Simulation summary

According to HSE06 on r2SCAN geometries, a Zn atom (bonded to 4 O; 3.58 Å from the defect) at an O vacancy holding one H (charge -1; as H on metal; the missing O was bonded to 2 In, 1 Ga and 1 Zn; nearest metals Zn at 1.8 Å, In at 1.8 Å, Ga at 1.9 Å, In at 2.7 Å and Ga at 3.3 Å) in amorphous InGaZnO4 (cooled at 270 K/ps) (remark: such values missed their lab check; a learned potential made the glass; it may ionize in a larger cell; metals trap two of the electrons, and in HSE06 such forms are almost never as stable as charge +1; includes a lasting rearrangement of the glass) has a C_Q(⁶⁷Zn) of 34.5 MHz.